Ti2FeCoSb2 [R3m], (0001) surface | DFT (r2SCAN) | specific surface energy: 1.70 J/m²